Within rev-vdW-DF2, BCl3 on the bare Ta-terminated θ-TaN(0001) surface (coverage 1.12 per nm², intact) (remark: the surface is metastable, as it has a lower form; at best metastable, as a reacted form is lower in r2SCAN+rVV10) is found to have a shortest Cl(adsorbate)-Ta(surface) bond length of 2.55 Å.